Simulation summary

formula  space group  theory  bulk modulus K [GPa]
Au2Ag7 intermetallic  P-31m  PET-OMat-S (machine-learned potential)  96
Rh4NiZn intermetallic  C2/m  PBEsol  249
hafnium zirconium niobium nitride Hf2ZrNbN4  R-3m  PBEsol  288
Ta3CuAu2Zn6 intermetallic  Cmmm  r2SCAN  152
silver zinc gallium telluride AgZn2GaTe4  Pm  r2SCAN  45
La3N2S  P-3m1  SevenNet-0 (machine-learned potential)  100
lithium mercury indium selenide Li3Hg2In3Se8  P-4  HSE06  37
Mg4SeSTe2  I-4  HSE06  45